Computed values

compound  system  theory  remark  result
CH3NH2 adsorbate on IrSi(011) with Si termination, indexed with axes b < a < c  -  RPBE//rev-vdW-DF2  the same calculation in rev-vdW-DF2 missed its lab check  adsorption energy (negative if bound) -0.93 eV; formation energy (against CH4(g), NH3(g) and H2(g)) 0.23 eV
HCl on hydroxyl-covered monoclinic ZrO2 (-111) with μ1-OH, bridging OH and H2O densities of 2.3, 2.3 and 2.3 nm⁻², respectively  not dissociated, surface concentration 0.75E14 cm-2  RPBE-D3//r2SCAN+rVV10  not checked against measurements; at best metastable, as a reacted form is lower in r2SCAN+rVV10  adsorption energy (negative if bound) -0.39 eV
N2O adsorbed on hydroxylated monoclinic HfO2(-111), with 2.3 terminal OH and 2.3 bridging OH per nm²  coverage 0.76 per nm², intact  ωB97M-V//r2SCAN+rVV10  not checked against measurements  adsorption energy (negative if bound) -0.70 eV
CoCp(CO)2 adsorbed on bare RuAl(110)  not dissociated, surface concentration 1.00E14 cm-2  vdW-DF2  the same calculation in r2SCAN+rVV10 missed its lab check  adsorption energy (negative if bound) -1.65 eV
CH4/Si(111):H, with each top-layer Si bonded to a single H  not dissociated, surface concentration 0.87E14 cm-2  r2SCAN+rVV10  not checked against measurements  adsorption energy (negative if bound) -0.08 eV
Al(CH3)ClI adsorbed on the (110) facet of Al3Ti with Al as the terminating layer  -  optB88-vdW//rev-vdW-DF2  the same calculation in rev-vdW-DF2 missed its lab check; some starts fell apart, so it may be short-lived  adsorption energy (negative if bound) -1.88 eV; formation energy (against Al(s), CH4(g), HCl(g), HI(g) and H2(g)) -3.52 eV
CO adsorbed on the (10-12) facet of NbSi2 with Si as the terminating layer  -  RPBE//rev-vdW-DF2  the same calculation in rev-vdW-DF2 missed its lab check  adsorption energy (negative if bound) -1.02 eV; formation energy (against CH4(g), H2O(g) and H2(g)) 1.70 eV
InCl3 adsorbed on bare wurtzite-phase ZnO(10-10)  not dissociated, surface concentration 0.75E14 cm-2  r2SCAN+rVV10  not checked against measurements; counts from the monomer, though the vapour can be largely dimers  adsorption energy (negative if bound) -3.62 eV